| Crystal | Space group | Theory | Result |
|---|---|---|---|
| Cu2AlSeS2 | Cc | DFT-r2SCAN | plasma energy 2.50 eV; rms Fermi velocity ⟨v_F²⟩^(1/2) 2.90 ×10⁵ m/s; ρ0λ product 24.4 ×10⁻¹⁶ Ω m²; minimum plasma energy ħω_p 2.17 eV; ħω_p (max) 2.94 eV; ρλ product along the best axis 17.6 ×10⁻¹⁶ Ω m² |
| Zr3Co2RuGa3 | P-62m | DFT-r2SCAN | plasma energy 2.56 eV; rms Fermi velocity ⟨v_F²⟩^(1/2) 2.70 ×10⁵ m/s; ρ0λ product 21.8 ×10⁻¹⁶ Ω m²; minimum plasma energy ħω_p 2.26 eV; ħω_p (max) 2.69 eV; ρλ product along the best axis 19.7 ×10⁻¹⁶ Ω m² |
| Nb2Pd4Pt | C2/m | DFT-r2SCAN | plasma energy 3.35 eV; rms Fermi velocity ⟨v_F²⟩^(1/2) 2.92 ×10⁵ m/s; ρ0λ product 14.8 ×10⁻¹⁶ Ω m²; minimum plasma energy ħω_p 2.75 eV; ħω_p (max) 4.01 eV; ρλ product along the best axis 10.2 ×10⁻¹⁶ Ω m² |
| LiAg3Ir2O6 | C2/m | DFT-r2SCAN | plasma energy 0.94 eV; rms Fermi velocity ⟨v_F²⟩^(1/2) 1.40 ×10⁵ m/s; ρ0λ product 82.9 ×10⁻¹⁶ Ω m²; minimum plasma energy ħω_p 0.81 eV; ħω_p (max) 1.10 eV; ρλ product along the best axis 64.9 ×10⁻¹⁶ Ω m² |
| Sr2NiRhGe2 | Ibam | r²SCAN+rVV10 | plasma energy 2.91 eV; rms Fermi velocity ⟨v_F²⟩^(1/2) 4.11 ×10⁵ m/s; ρ0λ product 25.2 ×10⁻¹⁶ Ω m²; minimum plasma energy ħω_p 2.57 eV; ħω_p (max) 3.44 eV; ρλ product along the best axis 17.9 ×10⁻¹⁶ Ω m² |
| SnBi | C2/m | r²SCAN+rVV10 | plasma energy 8.40 eV; rms Fermi velocity ⟨v_F²⟩^(1/2) 13.4 ×10⁵ m/s; ρ0λ product 9.79 ×10⁻¹⁶ Ω m²; minimum plasma energy ħω_p 8.00 eV; ħω_p (max) 8.62 eV; ρλ product along the best axis 9.00 ×10⁻¹⁶ Ω m² |
| Y10Au3As8O10 | I4 | DFT-r2SCAN | plasma energy 2.84 eV; rms Fermi velocity ⟨v_F²⟩^(1/2) 10.7 ×10⁵ m/s; ρ0λ product 65.3 ×10⁻¹⁶ Ω m²; minimum plasma energy ħω_p 0.13 eV; ħω_p (max) 3.48 eV; ρλ product along the best axis 43.6 ×10⁻¹⁶ Ω m² |
| ScPdZn | I4mm | DFT-r2SCAN | plasma energy 3.99 eV; rms Fermi velocity ⟨v_F²⟩^(1/2) 5.30 ×10⁵ m/s; ρ0λ product 17.1 ×10⁻¹⁶ Ω m²; minimum plasma energy ħω_p 2.82 eV; ħω_p (max) 4.46 eV; ρλ product along the best axis 14.1 ×10⁻¹⁶ Ω m² |
| BaCu2Zn3 | Cmcm | DFT-r2SCAN | plasma energy 3.87 eV; rms Fermi velocity ⟨v_F²⟩^(1/2) 4.63 ×10⁵ m/s; ρ0λ product 16.4 ×10⁻¹⁶ Ω m²; minimum plasma energy ħω_p 3.56 eV; ħω_p (max) 4.10 eV; ρλ product along the best axis 14.6 ×10⁻¹⁶ Ω m² |
| Sc5Pt6Al | Immm | DFT-r2SCAN | plasma energy 5.50 eV; rms Fermi velocity ⟨v_F²⟩^(1/2) 6.42 ×10⁵ m/s; ρ0λ product 11.0 ×10⁻¹⁶ Ω m²; minimum plasma energy ħω_p 4.95 eV; ħω_p (max) 6.43 eV; ρλ product along the best axis 8.36 ×10⁻¹⁶ Ω m² |
| Ta2RuB2 | P4/mnc | DFT-r2SCAN | plasma energy 3.16 eV; rms Fermi velocity ⟨v_F²⟩^(1/2) 3.27 ×10⁵ m/s; ρ0λ product 17.4 ×10⁻¹⁶ Ω m²; minimum plasma energy ħω_p 3.00 eV; ħω_p (max) 3.46 eV; ρλ product along the best axis 14.3 ×10⁻¹⁶ Ω m² |
| Sc2Ir5Ge | Pbam | DFT-r2SCAN | plasma energy 2.83 eV; rms Fermi velocity ⟨v_F²⟩^(1/2) 4.41 ×10⁵ m/s; ρ0λ product 28.1 ×10⁻¹⁶ Ω m²; minimum plasma energy ħω_p 2.18 eV; ħω_p (max) 3.57 eV; ρλ product along the best axis 17.7 ×10⁻¹⁶ Ω m² |
| Mn4AuS8 | F-43m | DFT-r2SCAN | plasma energy 1.92 eV; rms Fermi velocity ⟨v_F²⟩^(1/2) 2.74 ×10⁵ m/s; ρ0λ product 39.0 ×10⁻¹⁶ Ω m²; spin polarization of the current 100 % |
| RhIrO4 | Cmmm | DFT-r2SCAN | plasma energy 2.92 eV; rms Fermi velocity ⟨v_F²⟩^(1/2) 2.95 ×10⁵ m/s; ρ0λ product 17.9 ×10⁻¹⁶ Ω m²; minimum plasma energy ħω_p 2.84 eV; ħω_p (max) 2.99 eV; ρλ product along the best axis 16.5 ×10⁻¹⁶ Ω m² |
| TiCoAl2 | P4/mmm | DFT-r2SCAN | plasma energy 3.34 eV; rms Fermi velocity ⟨v_F²⟩^(1/2) 3.80 ×10⁵ m/s; ρ0λ product 17.9 ×10⁻¹⁶ Ω m²; minimum plasma energy ħω_p 3.21 eV; ħω_p (max) 3.40 eV; ρλ product along the best axis 16.8 ×10⁻¹⁶ Ω m² |
| Pt2PdIn | P21/m | DFT-r2SCAN | plasma energy 5.06 eV; rms Fermi velocity ⟨v_F²⟩^(1/2) 6.51 ×10⁵ m/s; ρ0λ product 13.0 ×10⁻¹⁶ Ω m²; minimum plasma energy ħω_p 4.59 eV; ħω_p (max) 5.47 eV; ρλ product along the best axis 10.9 ×10⁻¹⁶ Ω m² |